(001) GaHg2CsTe4 surface [I222], 4.7 Å film
functional: rMS-RPBEl
remark: doubtful: it includes the strain energy of another functional's geometry
surface energy σ: 0.02 J/m²

(0001) Cu9NiPt2 surface [P-3m1], 12.5 Å film
functional: DFT-HSE06
computed bandgap: 0.00 eV